DFT (r2SCAN) gives a Ga atom (bonded to 4 O at 1.82 to 1.89 Å) (the highest in coupling of 3 such) in amorphous InGaZnO₄ generated with a cooling rate of 270 K/ps (defect-free, quenched sample 6) (remark: such values missed their lab check; a learned potential made the glass) a quadrupole coupling C_Q of ⁷¹Ga of 31.4 MHz and a field-gradient asymmetry η of 0.29.